Relaxed structures from a DFT study of interstitial O near the interface of amorphous Al2O3 on bixbyite In2O3(001)

They can include metastable forms and reference structures, such as a clean host or a free molecule. Learned potentials proposed many of the starting structures, and made any amorphous part.

A periodic cell (Al44In48O139, charge +2), relaxed in r2SCAN:
231
Lattice="10.1571 0 0 0 10.1571 0 0 0 26.5713" pbc="T T T"
O 9.713 3.243 0.004
O 2.78 4.401 0.042
O 6.617 4.047 0.145
O 3.652 9.289 0.539
In 2.522 7.497 0.952
In 10.097 4.962 1.071
In 0.228 9.77 1.061
In 7.953 2.66 1.187
In 5.324 5.346 1.249
In 7.565 7.721 1.161
In 5.374 0.491 1.286
In 2.772 2.559 1.276
O 9.346 1.201 2.07
O 1.153 6.282 2.058
O 4.266 3.868 2.248
O 6.301 9.041 2.174
O 3.954 6.652 2.306
O 1.372 3.599 2.44
O 9.085 8.603 2.449
O 1.72 9.031 2.385
O 8.756 4.113 2.508
O 6.769 6.277 2.528
O 3.74 1.169 2.568
O 6.575 1.677 2.624
In 2.693 5.112 3.329
In 7.87 0.056 3.379
In 10.03 2.645 3.682
In 0.478 7.697 3.665
In 5.518 7.68 3.702
In 4.97 2.582 3.816
In 2.682 0.054 4.012
In 7.783 5.19 4.099
O 1.401 1.679 4.77
O 6.47 3.626 4.839
O 1.731 6.297 4.81
O 9.107 6.769 4.796
O 4.007 8.642 4.752
O 8.793 1.241 4.857
O 3.672 4.062 4.907
O 6.798 9.132 4.86
O 9.245 3.989 5.233
O 1.254 9.064 5.195
O 4.107 1.262 5.285
O 6.327 6.387 5.253
In 0.177 0.461 6.236
In 0.166 5.542 6.24
In 2.682 7.721 6.226
In 7.766 7.742 6.244
In 5.245 9.919 6.241
In 2.708 2.651 6.255
In 7.808 2.664 6.256
In 5.234 4.853 6.274
O 6.358 1.333 7.172
O 1.289 4.01 7.198
O 4.105 6.401 7.193
O 9.196 9.09 7.17
O 8.745 6.323 7.547
O 3.641 9.171 7.533
O 1.726 1.243 7.563
O 9.141 1.698 7.637
O 6.825 4.098 7.56
O 1.341 6.782 7.623
O 6.42 8.718 7.633
O 4.042 3.627 7.673
In 7.764 0.145 8.42
In 2.697 5.215 8.453
In 0.504 2.687 8.78
In 5.59 2.683 8.799
In 4.864 7.774 8.772
In 9.964 7.765 8.773
In 2.689 0.15 9.114
In 7.774 5.237 9.112
O 6.427 6.819 9.838
O 6.805 1.274 9.942
O 4.015 1.73 9.929
O 9.122 3.658 9.869
O 1.339 8.748 9.876
O 8.737 9.2 9.933
O 1.713 4.116 9.984
O 3.637 6.375 9.966
O 1.26 1.354 10.345
O 6.367 4.062 10.31
O 9.199 6.43 10.327
O 4.097 9.149 10.313
In 5.192 0.538 11.337
In 7.795 2.72 11.291
In 0.145 4.884 11.314
In 5.26 5.616 11.3
In 2.682 7.827 11.307
In 7.731 7.796 11.292
In 0.122 9.999 11.311
In 2.677 2.682 11.357
O 4.129 4.053 12.175
O 6.286 9.146 12.227
O 1.233 6.446 12.334
O 9.192 1.387 12.376
O 6.419 1.831 12.624
O 6.806 6.38 12.614
O 9.096 8.776 12.648
O 8.759 4.139 12.655
O 4.03 6.899 12.687
O 1.682 9.207 12.658
O 1.367 3.667 12.767
O 3.618 1.333 12.851
In 7.679 0.16 13.422
In 2.729 5.3 13.388
In 4.926 2.793 13.836
In 0.405 7.752 13.811
In 9.981 2.767 13.937
In 5.496 7.798 13.933
In 7.884 5.351 14.168
In 2.532 0.11 14.276
O 3.903 4.38 14.832
O 8.924 7.019 14.906
O 6.96 9.018 14.874
O 4.137 9.118 15.016
O 1.062 1.468 15.104
O 6.716 3.633 15.057
O 8.671 1.176 15.197
O 5.786 1.327 15.189
O 2.081 6.343 15.232
O 6.126 6.234 15.27
O 9.35 4.204 15.379
O 1.091 8.96 15.44
Al 7.25 2.067 15.779
Al 7.968 8.118 15.932
Al 4.747 0.248 16.069
Al 10.114 0.228 16.099
Al 5.966 4.782 16.204
O 3.33 1.262 16.331
Al 3.074 5.029 16.286
O 1.632 3.959 16.452
Al 1.691 7.41 16.644
Al 1.881 2.164 16.755
Al 0.072 4.843 16.753
O 9.101 9.106 16.914
O 4.612 4.15 17.153
O 0.163 6.569 17.258
O 7.419 4.93 17.361
O 7.011 7.692 17.354
O 0.572 1.157 17.543
O 5.617 10.044 17.527
O 7.317 2.148 17.552
O 3.019 6.31 17.578
O 1.409 8.618 17.985
Al 9.816 8.154 18.323
Al 7.988 3.571 18.404
O 9.761 4.029 18.375
Al 7.412 6.356 18.371
O 2.38 2.849 18.536
Al 5.842 8.498 18.466
Al 4.104 3.261 18.567
Al 6.514 0.928 18.698
O 4.163 8.273 18.959
O 5.902 6.541 19.235
Al 0.692 0.753 19.27
Al 3.787 6.461 19.264
Al 2.545 8.801 19.284
O 4.986 1.889 19.377
O 8.724 6.982 19.429
Al 1.045 3.619 19.465
O 6.801 9.487 19.572
O 9.705 9.548 19.624
O 6.899 3.993 19.722
O 4.159 4.618 19.69
O 2.391 0.326 19.765
O 7.69 1.52 20.052
O 2.157 7.301 20.117
O 0.228 2.212 20.217
O 1.763 4.746 20.646
Al 5.851 5.328 20.598
Al 8.199 9.905 20.638
Al 3.884 1.049 20.732
Al 6.444 2.622 20.899
O 4.33 6.373 21.191
Al 8.436 6.839 21.224
Al 3.561 4.25 21.436
Al 1.474 6.349 21.413
O 3.029 2.452 21.511
Al 9.205 2.326 21.603
O 5.501 1.244 21.699
O 3.667 9.513 21.746
O 5.371 3.969 21.776
O 7.154 5.79 21.756
O 7.852 8.444 21.782
O 9.086 0.59 22.047
O 9.927 6.183 21.969
O 7.697 3.043 22.119
Al 3.924 7.762 22.157
O 0.139 3.403 22.596
O 2.292 7.303 22.743
Al 1.835 2.805 22.885
O 1.418 0.952 22.985
O 2.8 4.468 23.043
Al 6.757 4.292 23.096
Al 2.874 0.008 23.163
Al 6.927 8.39 23.306
Al 10.082 0.084 23.393
Al 5.661 1.23 23.429
Al 9.833 4.976 23.367
O 5.191 7.881 23.453
O 0.046 8.569 23.945
O 6.86 10.093 23.98
O 4.026 0.977 24.061
O 8.283 4.747 24.138
O 6.071 2.767 24.162
O 5.873 5.401 24.284
O 0.838 5.785 24.513
O 7.824 7.408 24.454
Al 1.691 7.643 24.462
O 2.543 9.245 24.597
O 1.676 3.066 24.681
O 9.467 1.05 24.817
Al 2.421 4.817 24.776
Al 4.915 6.773 24.883
Al 7.369 5.78 25.3
O 3.158 6.673 25.257
Al 7.878 0.401 25.373
Al 9.352 7.802 25.378
Al 0.51 2.162 25.596
Al 3.358 0.327 25.675
Al 5.505 2.958 25.797
O 4.08 4.375 25.815
O 4.802 9.309 26.103
O 0.845 7.98 26.256
O 8.551 9.189 26.326
O 6.89 1.389 26.412
O 6.018 6.766 26.356
O 1.632 1.063 26.539
O 4.28 1.792 26.503
O 8.746 6.339 26.518

A periodic cell (Al44In48O139, charge +1, net moment 1 μB), relaxed in r2SCAN:
231
Lattice="10.1571 0 0 0 10.1571 0 0 0 26.5713" pbc="T T T"
O 6.707 4.123 0.063
O 2.115 4.596 0.181
O 3.629 9.298 0.554
In 0.143 4.912 0.993
In 2.497 7.461 0.958
In 0.24 9.789 1.067
In 2.75 2.749 1.163
In 7.971 2.705 1.175
In 5.301 5.372 1.183
In 7.598 7.722 1.17
In 5.344 0.541 1.276
O 9.338 1.21 2.081
O 6.301 9.072 2.149
O 4.259 3.929 2.195
O 1.12 6.339 2.171
O 3.957 6.678 2.312
O 1.72 9.061 2.394
O 3.699 1.262 2.524
O 8.814 4.142 2.483
O 6.75 6.284 2.503
O 9.079 8.63 2.462
O 6.564 1.722 2.604
O 1.409 3.574 2.586
In 2.665 5.157 3.34
In 7.855 0.087 3.353
In 10.021 2.661 3.687
In 0.47 7.727 3.681
In 5.504 7.702 3.667
In 4.942 2.623 3.769
In 2.675 0.1 3.968
In 7.796 5.201 4.049
O 4.004 8.676 4.741
O 1.379 1.676 4.811
O 6.46 3.647 4.816
O 9.098 6.784 4.804
O 6.792 9.154 4.846
O 8.772 1.254 4.86
O 3.676 4.088 4.893
O 1.734 6.317 4.869
O 9.226 4.009 5.247
O 6.324 6.406 5.228
O 1.259 9.087 5.201
O 4.107 1.291 5.263
In 0.17 0.476 6.23
In 2.703 2.667 6.236
In 7.793 2.679 6.235
In 5.234 4.873 6.245
In 0.159 5.56 6.237
In 2.679 7.748 6.22
In 7.754 7.755 6.221
In 5.237 9.937 6.211
O 6.346 1.346 7.17
O 1.284 4.025 7.2
O 4.108 6.417 7.193
O 9.188 9.103 7.169
O 3.643 9.189 7.534
O 1.724 1.262 7.577
O 9.129 1.714 7.638
O 6.813 4.111 7.555
O 8.736 6.343 7.553
O 1.34 6.8 7.644
O 6.414 8.733 7.622
O 4.036 3.643 7.663
In 7.758 0.157 8.405
In 2.693 5.229 8.44
In 0.502 2.698 8.77
In 5.583 2.695 8.781
In 4.863 7.786 8.758
In 9.955 7.778 8.766
In 2.685 0.162 9.109
In 7.769 5.246 9.101
O 6.42 6.83 9.838
O 6.8 1.284 9.938
O 4.014 1.741 9.931
O 9.12 3.668 9.87
O 1.331 8.761 9.883
O 8.727 9.213 9.934
O 1.713 4.129 9.985
O 3.635 6.384 9.966
O 6.364 4.07 10.307
O 9.193 6.439 10.332
O 4.092 9.157 10.314
O 1.255 1.366 10.352
In 5.192 0.545 11.328
In 7.791 2.725 11.283
In 0.142 4.891 11.309
In 5.254 5.622 11.291
In 2.678 7.832 11.302
In 7.727 7.802 11.286
In 0.117 10.006 11.306
In 2.674 2.692 11.352
O 4.129 4.059 12.177
O 6.281 9.151 12.229
O 1.231 6.449 12.34
O 9.186 1.391 12.378
O 6.417 1.835 12.625
O 6.801 6.385 12.615
O 9.092 8.781 12.648
O 8.756 4.141 12.655
O 4.025 6.902 12.689
O 1.678 9.209 12.662
O 1.363 3.671 12.769
O 3.613 1.336 12.851
In 7.675 0.159 13.421
In 2.728 5.301 13.392
In 4.922 2.79 13.836
In 0.401 7.758 13.809
In 9.981 2.766 13.935
In 5.497 7.792 13.932
In 7.879 5.348 14.167
In 2.531 0.11 14.278
O 3.886 4.359 14.836
O 8.922 7.015 14.904
O 6.962 9.009 14.875
O 4.135 9.109 15.011
O 1.057 1.465 15.109
O 6.713 3.624 15.059
O 8.668 1.168 15.198
O 5.781 1.315 15.187
O 2.092 6.338 15.242
O 6.116 6.217 15.272
O 9.349 4.199 15.379
O 1.089 8.956 15.444
Al 7.244 2.056 15.775
Al 7.972 8.113 15.936
Al 4.745 0.233 16.07
Al 10.116 0.223 16.105
Al 5.976 4.771 16.219
O 3.325 1.247 16.328
Al 3.073 5.016 16.293
O 1.627 3.949 16.454
Al 1.69 7.394 16.655
Al 1.883 2.157 16.764
Al 0.066 4.829 16.761
O 9.103 9.101 16.919
O 4.615 4.141 17.161
O 0.158 6.558 17.257
O 7.434 4.914 17.363
O 7.02 7.672 17.353
O 7.305 2.135 17.543
O 5.615 10.014 17.525
O 0.576 1.148 17.551
O 3.009 6.288 17.593
O 1.411 8.603 17.992
Al 9.816 8.149 18.333
Al 7.991 3.543 18.413
O 9.764 4.012 18.383
Al 7.428 6.339 18.377
O 2.385 2.847 18.539
Al 5.843 8.465 18.476
Al 4.11 3.258 18.586
Al 6.505 0.905 18.694
O 4.158 8.252 18.96
O 5.917 6.535 19.237
Al 0.697 0.748 19.284
Al 3.764 6.445 19.288
Al 2.546 8.79 19.299
O 4.978 1.868 19.37
O 8.735 6.976 19.433
Al 1.058 3.618 19.481
O 6.8 9.463 19.574
O 9.707 9.544 19.625
O 6.889 3.985 19.708
O 4.163 4.612 19.71
O 2.394 0.316 19.773
O 7.681 1.501 20.013
O 2.155 7.284 20.125
O 0.242 2.21 20.229
Al 5.855 5.32 20.6
Al 8.197 9.905 20.641
Al 3.9 1.042 20.749
O 1.776 4.74 20.66
Al 6.475 2.608 20.893
O 4.343 6.373 21.196
Al 8.45 6.834 21.234
Al 1.494 6.337 21.445
O 3.053 2.448 21.527
Al 3.58 4.242 21.486
O 5.532 1.233 21.695
Al 9.277 2.327 21.654
O 3.689 9.51 21.75
O 5.399 3.956 21.779
O 7.163 5.782 21.753
O 7.863 8.438 21.788
O 9.096 0.586 22.043
O 9.938 6.172 21.963
O 7.755 3.057 22.067
Al 3.948 7.76 22.174
O 0.183 3.403 22.639
O 2.316 7.314 22.747
Al 1.884 2.81 22.936
O 1.426 0.938 22.964
Al 6.809 4.263 23.077
O 2.813 4.466 23.091
Al 2.88 10.155 23.172
Al 6.957 8.367 23.329
Al 10.095 0.06 23.394
Al 5.679 1.2 23.43
Al 9.868 4.989 23.392
O 5.216 7.862 23.459
O 0.049 8.549 23.942
O 6.874 10.069 23.989
O 4.039 0.973 24.053
O 6.167 2.733 24.116
O 8.297 4.736 24.128
O 5.877 5.38 24.269
O 0.861 5.816 24.492
O 7.834 7.358 24.457
Al 1.703 7.618 24.477
O 2.541 9.246 24.603
O 1.735 3.006 24.715
O 9.473 1.032 24.798
Al 4.925 6.774 24.897
Al 2.473 4.775 24.952
O 3.187 6.695 25.296
Al 7.886 0.405 25.386
Al 7.402 5.701 25.38
Al 9.361 7.77 25.384
Al 0.508 2.143 25.596
O 4.288 4.364 25.611
Al 3.334 0.351 25.695
Al 5.548 3.01 25.729
O 4.785 9.347 26.122
O 6.037 6.781 26.339
O 0.85 7.98 26.264
O 8.558 9.181 26.32
O 6.894 1.413 26.406
O 1.631 1.056 26.541
O 4.279 1.861 26.473
O 9.665 3.189 26.545
O 8.781 6.327 26.531

A periodic cell (Al44In48O139), relaxed in r2SCAN:
231
Lattice="10.1571 0 0 0 10.1571 0 0 0 26.5713" pbc="T T T"
O 9.598 3.253 0.015
O 8.775 6.379 0
O 6.439 4.016 0.166
O 1.941 4.477 0.325
O 3.884 9.477 0.387
In 2.675 7.78 0.978
In 7.868 2.726 1.144
In 0.066 4.983 1.112
In 0.225 9.862 1.094
In 7.598 7.784 1.156
In 5.304 0.587 1.266
In 2.71 2.773 1.294
In 5.355 5.447 1.289
O 9.318 1.266 2.114
O 1.195 6.448 2.157
O 6.311 9.112 2.154
O 4.199 4.045 2.261
O 4.006 6.801 2.363
O 1.721 9.181 2.44
O 8.734 4.155 2.506
O 6.798 6.361 2.543
O 9.075 8.679 2.49
O 3.676 1.335 2.583
O 6.509 1.752 2.65
O 1.371 3.641 2.73
In 7.83 0.134 3.345
In 2.656 5.254 3.34
In 9.973 2.683 3.711
In 0.477 7.773 3.67
In 5.517 7.773 3.688
In 4.919 2.685 3.792
In 2.664 0.158 4.022
In 7.786 5.24 4.084
O 6.444 3.69 4.846
O 9.104 6.82 4.819
O 4.002 8.73 4.779
O 8.741 1.278 4.89
O 1.346 1.703 4.854
O 3.656 4.146 4.932
O 1.726 6.365 4.898
O 6.789 9.2 4.871
O 1.247 9.113 5.233
O 4.097 1.343 5.305
O 9.201 4.04 5.281
O 6.313 6.448 5.255
In 0.151 0.499 6.243
In 2.681 2.711 6.244
In 0.155 5.592 6.238
In 2.668 7.781 6.236
In 7.751 7.786 6.227
In 5.226 9.97 6.228
In 7.774 2.702 6.25
In 5.216 4.906 6.261
O 6.336 1.367 7.195
O 1.262 4.052 7.218
O 4.094 6.445 7.212
O 9.18 9.122 7.191
O 1.714 1.284 7.598
O 6.793 4.129 7.572
O 8.726 6.364 7.564
O 6.407 8.755 7.64
O 3.638 9.21 7.558
O 9.112 1.729 7.658
O 4.019 3.668 7.692
O 1.333 6.82 7.665
In 7.75 0.168 8.417
In 2.677 5.245 8.448
In 0.497 2.704 8.776
In 5.565 2.704 8.789
In 4.859 7.796 8.765
In 9.943 7.786 8.774
In 2.672 0.166 9.119
In 7.764 5.25 9.103
O 6.412 6.827 9.843
O 4.01 1.731 9.936
O 9.11 3.666 9.869
O 1.323 8.759 9.897
O 8.716 9.214 9.948
O 6.785 1.28 9.952
O 1.71 4.126 9.994
O 3.629 6.383 9.973
O 6.363 4.065 10.312
O 9.187 6.437 10.341
O 4.082 9.15 10.328
O 1.245 1.362 10.369
In 5.187 0.53 11.334
In 7.779 2.71 11.281
In 0.132 4.878 11.306
In 5.243 5.606 11.285
In 2.675 7.818 11.307
In 7.721 7.793 11.289
In 0.115 9.994 11.316
In 2.674 2.677 11.353
O 4.135 4.029 12.168
O 6.275 9.13 12.237
O 1.229 6.427 12.334
O 9.169 1.368 12.376
O 6.417 1.813 12.639
O 8.742 4.117 12.633
O 6.793 6.366 12.608
O 4.022 6.873 12.688
O 9.091 8.767 12.653
O 1.677 9.184 12.67
O 3.619 1.296 12.848
O 1.35 3.646 12.754
In 7.663 0.129 13.434
In 2.729 5.265 13.373
In 0.399 7.73 13.803
In 4.918 2.731 13.86
In 9.981 2.721 13.91
In 5.507 7.742 13.936
In 7.854 5.304 14.146
In 2.568 0.052 14.286
O 3.815 4.242 14.808
O 8.909 6.977 14.861
O 6.973 8.958 14.887
O 4.155 9.027 15.013
O 1.065 1.404 15.068
O 6.704 3.562 15.082
O 8.679 1.126 15.2
O 5.799 1.227 15.199
O 2.122 6.279 15.224
O 9.324 4.159 15.314
O 6.088 6.138 15.252
O 1.112 8.894 15.454
Al 7.245 1.994 15.785
Al 8.004 8.071 15.94
Al 4.783 0.124 16.096
Al 10.135 0.177 16.082
O 3.347 1.157 16.27
Al 6.01 4.73 16.253
Al 3.05 4.92 16.273
O 1.588 3.868 16.4
Al 1.673 7.296 16.646
Al 1.912 2.087 16.707
Al 0.038 4.774 16.691
O 9.139 9.065 16.911
O 4.619 4.069 17.117
O 0.108 6.5 17.17
O 7.081 7.595 17.349
O 7.447 4.863 17.379
O 0.631 1.076 17.516
O 7.295 2.049 17.551
O 2.868 6.127 17.61
O 5.595 9.886 17.583
O 1.471 8.451 18.039
O 9.736 3.926 18.272
Al 9.862 8.145 18.342
O 2.429 2.769 18.447
Al 7.982 3.463 18.404
Al 7.605 6.305 18.382
Al 4.157 3.153 18.544
Al 5.884 8.29 18.573
Al 6.522 0.802 18.719
O 4.17 7.996 18.947
Al 0.785 0.743 19.261
Al 1.071 3.62 19.292
Al 2.643 8.743 19.302
O 5.018 1.786 19.374
Al 3.346 6.166 19.377
O 6.225 6.583 19.384
O 8.921 6.945 19.426
O 6.87 9.398 19.589
O 9.78 9.557 19.574
O 2.482 0.289 19.713
O 6.929 3.908 19.722
O 4.243 4.5 19.652
O 7.738 1.454 20.038
O 1.767 5.021 20.084
O 0.317 2.234 20.157
O 2.268 7.416 20.421
Al 5.953 5.328 20.598
Al 8.308 9.862 20.627
Al 3.944 1.012 20.78
Al 6.512 2.566 20.928
O 4.285 6.209 21.157
Al 8.57 6.768 21.221
Al 3.756 4.231 21.436
O 3.126 2.485 21.504
Al 9.286 2.297 21.565
Al 1.574 6.096 21.601
O 5.553 1.225 21.746
O 7.295 5.709 21.734
O 3.683 9.52 21.748
O 5.481 3.947 21.797
O 8.068 8.403 21.754
Al 3.646 7.698 21.934
O 9.263 0.567 21.995
O 9.998 6.05 21.993
O 7.777 2.968 22.114
O 0.155 3.38 22.545
O 2.454 4.673 22.565
Al 1.851 2.873 22.819
O 2.189 7.305 22.842
O 1.572 1.003 22.992
Al 6.927 4.253 23.106
Al 3.018 0.011 23.241
Al 7.269 8.499 23.331
Al 0.064 0.144 23.422
Al 9.932 4.942 23.44
Al 5.804 1.186 23.494
O 4.62 7.495 23.472
O 5.543 8.592 23.644
O 7.2 0.07 23.924
O 0.109 8.648 24.007
O 4.174 0.943 24.17
O 6.16 2.77 24.17
O 8.403 4.685 24.198
O 6.115 5.461 24.155
O 8.033 7.404 24.436
Al 1.749 7.715 24.547
O 1.697 3.205 24.607
O 0.816 5.859 24.608
O 2.547 9.337 24.672
O 9.595 1.127 24.822
Al 4.753 6.292 24.922
Al 2.296 4.901 25.24
Al 7.474 5.869 25.243
O 4.086 4.566 25.285
Al 8.036 0.461 25.427
Al 9.476 7.815 25.445
O 3.052 6.753 25.535
Al 0.536 2.316 25.618
Al 5.259 3.258 25.595
Al 3.262 0.472 25.776
O 5.99 6.739 26.289
O 8.631 9.2 26.34
O 0.886 8.111 26.363
O 6.963 1.211 26.535
O 4.233 2.01 26.475
O 1.633 1.198 26.563

A periodic cell (Al44In48O139, charge -1, net moment 1 μB), relaxed in r2SCAN:
231
Lattice="10.1571 0 0 0 10.1571 0 0 0 26.5713" pbc="T T T"
O 9.607 3.293 0.018
O 6.453 4.069 0.148
O 1.989 4.629 0.289
O 3.885 9.559 0.406
In 2.678 7.841 0.928
In 7.87 2.759 1.115
In 0.083 5.033 1.084
In 7.598 7.816 1.109
In 0.209 9.89 1.054
In 2.703 2.874 1.246
In 5.33 5.518 1.21
In 5.304 0.654 1.278
O 9.317 1.296 2.098
O 6.315 9.154 2.137
O 4.203 4.124 2.245
O 1.192 6.498 2.155
O 4.001 6.868 2.315
O 1.712 9.236 2.421
O 8.735 4.191 2.487
O 6.785 6.397 2.504
O 9.065 8.711 2.468
O 3.655 1.415 2.568
O 6.511 1.804 2.655
O 1.364 3.7 2.689
In 7.828 0.167 3.322
In 2.657 5.314 3.312
In 0.47 7.821 3.648
In 9.972 2.722 3.679
In 5.519 7.813 3.654
In 4.906 2.743 3.769
In 2.661 0.203 3.991
In 7.776 5.275 4.049
O 1.339 1.746 4.835
O 6.436 3.727 4.837
O 9.099 6.852 4.8
O 3.999 8.764 4.757
O 8.739 1.31 4.872
O 3.643 4.187 4.917
O 1.722 6.402 4.885
O 6.788 9.233 4.858
O 6.305 6.48 5.23
O 1.247 9.152 5.217
O 4.095 1.377 5.289
O 9.193 4.072 5.259
In 0.144 0.529 6.224
In 2.676 2.74 6.229
In 7.769 2.729 6.231
In 5.213 4.936 6.247
In 0.149 5.62 6.217
In 2.664 7.812 6.218
In 7.746 7.812 6.209
In 5.221 9.998 6.21
O 6.334 1.388 7.186
O 1.252 4.074 7.205
O 4.087 6.468 7.199
O 9.178 9.145 7.179
O 8.716 6.382 7.55
O 3.635 9.232 7.545
O 1.711 1.305 7.585
O 9.105 1.751 7.643
O 6.786 4.148 7.562
O 1.327 6.843 7.65
O 6.4 8.775 7.627
O 4.016 3.69 7.68
In 7.748 0.185 8.41
In 2.666 5.262 8.438
In 0.493 2.716 8.768
In 5.557 2.716 8.783
In 4.856 7.811 8.756
In 9.933 7.799 8.768
In 2.662 0.175 9.11
In 7.76 5.258 9.096
O 6.404 6.835 9.834
O 6.776 1.285 9.949
O 4.004 1.732 9.925
O 9.098 3.662 9.866
O 1.317 8.767 9.887
O 8.707 9.22 9.942
O 1.703 4.128 9.98
O 3.625 6.392 9.959
O 6.362 4.067 10.304
O 9.177 6.437 10.327
O 4.077 9.155 10.318
O 1.232 1.362 10.36
In 5.183 0.527 11.339
In 7.769 2.705 11.294
In 0.113 4.867 11.302
In 5.236 5.606 11.279
In 2.669 7.821 11.301
In 7.713 7.793 11.292
In 0.108 9.992 11.327
In 2.667 2.67 11.351
O 4.129 4.022 12.148
O 6.271 9.128 12.249
O 1.219 6.42 12.295
O 9.155 1.358 12.388
O 8.728 4.112 12.638
O 6.783 6.358 12.601
O 6.409 1.802 12.651
O 1.326 3.63 12.739
O 4.018 6.869 12.678
O 9.086 8.754 12.65
O 1.667 9.167 12.667
O 3.611 1.275 12.834
In 2.719 5.255 13.337
In 7.657 0.107 13.47
In 0.382 7.686 13.804
In 4.905 2.687 13.886
In 9.978 2.708 13.936
In 5.506 7.723 13.956
In 7.821 5.284 14.158
In 2.562 0.02 14.294
O 3.746 4.167 14.769
O 8.87 6.966 14.852
O 6.975 8.926 14.922
O 4.152 8.998 15.013
O 1.032 1.341 15.052
O 6.658 3.545 15.113
O 8.659 1.102 15.222
O 5.8 1.178 15.225
O 6.051 6.095 15.24
O 2.056 6.249 15.157
O 9.263 4.126 15.329
O 1.089 8.847 15.448
Al 7.231 1.985 15.801
Al 7.991 8.035 16.004
Al 4.771 0.077 16.13
Al 10.127 0.129 16.098
O 3.331 1.126 16.209
Al 2.97 4.812 16.211
O 1.51 3.77 16.32
Al 6.008 4.732 16.307
Al 1.604 7.251 16.619
Al 1.903 2.034 16.706
Al 10.154 4.728 16.711
O 9.153 9.026 16.953
O 4.582 4.074 17.122
O 0.032 6.471 17.145
O 7.437 4.86 17.429
O 7.029 7.564 17.386
O 0.659 1.009 17.523
O 2.61 5.924 17.534
O 7.264 2.048 17.559
O 5.467 9.868 17.684
O 1.55 8.395 18.047
O 9.726 3.867 18.289
O 2.439 2.768 18.416
Al 7.628 6.322 18.433
Al 9.929 8.131 18.398
Al 7.963 3.438 18.456
O 4.12 7.513 18.466
Al 4.161 3.182 18.596
Al 6.523 0.798 18.72
Al 5.843 8.267 18.746
Al 3.107 5.998 19.239
Al 0.878 0.65 19.266
Al 1.064 3.558 19.312
Al 2.906 8.662 19.279
O 5.054 1.833 19.415
O 6.345 6.636 19.546
O 8.982 6.938 19.455
O 7.072 9.423 19.452
O 9.858 9.511 19.639
O 2.571 0.231 19.673
O 4.193 4.555 19.691
O 6.924 3.939 19.76
O 7.794 1.517 20.029
O 1.71 4.979 20.085
O 0.378 2.14 20.157
O 4.606 8.657 20.167
O 2.341 7.31 20.304
Al 8.342 9.843 20.629
Al 6.003 5.374 20.712
Al 3.961 0.969 20.816
Al 6.521 2.567 20.939
Al 8.614 6.806 21.252
O 4.442 6.134 21.444
Al 9.279 2.277 21.503
Al 3.829 4.306 21.53
O 3.154 2.519 21.553
Al 1.719 6.225 21.624
O 5.599 1.204 21.752
O 5.539 3.907 21.834
O 7.426 5.653 21.799
O 7.939 8.401 21.773
Al 4.054 7.854 21.923
O 3.618 9.706 21.944
O 9.221 0.556 22.006
O 10.116 6.21 22.016
O 7.796 2.918 22.144
O 0.142 3.463 22.41
O 2.445 4.735 22.588
Al 1.813 2.953 22.771
O 2.488 7.425 22.809
O 1.464 1.124 23.071
Al 7.023 4.233 23.113
Al 2.914 0.176 23.331
Al 6.976 8.351 23.309
Al 0.006 0.161 23.426
Al 10.014 5.011 23.383
O 5.26 7.826 23.401
Al 5.755 1.225 23.499
O 0.168 8.657 23.961
O 6.931 10.066 23.996
O 4.14 1.05 24.227
O 6.224 2.757 24.209
O 8.507 4.707 24.199
O 6.176 5.42 24.167
O 8.003 7.436 24.41
Al 1.83 7.79 24.451
O 1.581 3.335 24.567
O 0.875 6.009 24.561
O 2.507 9.449 24.739
O 9.483 1.129 24.811
Al 4.867 6.468 24.759
O 4.102 4.644 25.21
Al 2.333 4.996 25.174
Al 7.536 5.87 25.23
Al 7.932 0.401 25.391
O 3.172 6.89 25.422
Al 9.512 7.815 25.377
Al 0.468 2.349 25.552
Al 5.265 3.347 25.556
Al 3.251 0.567 25.82
O 6.042 6.809 26.244
O 8.631 9.188 26.298
O 0.886 8.16 26.373
O 1.614 1.296 26.527
O 4.242 2.109 26.494
O 8.813 6.396 26.541
O 6.97 1.202 26.564
